Simulation summary

Calculations on Cd4S3Te (space group #38) with HISS yield a V/N of 27.3 Å^3/atom. Calculations on Cd5HgS6 (space group #1) with PET-OMat-S+D3(BJ) (machine-learned potential) yield a V/N of 21.9 Å^3/atom. With PBEsol, we obtain for ZrTi2CuN (space group P4/mmm) a V/N of 14.3 Å^3/atom. With r2SCAN, we obtain for Cd2Hg2SeTe3 (space group P3m1) a V/N of 33.9 Å^3/atom. Calculations on Ga5AlP4As2 (space group P3m1) (-1% uniaxial strain along [11-20]) with GFN1-xTB (tight binding) yield a V/N of 23.7 Å^3/atom. With r2SCAN, we obtain for NbNi (space group #129) a V/N of 14.4 Å^3/atom. Calculations on Ta2Pd (space group #140) with PBEsol yield a V/N of 17.0 Å^3/atom. With r2SCAN, we obtain for NiPdAu2Sb8 (space group #139) a V/N of 24.7 Å^3/atom.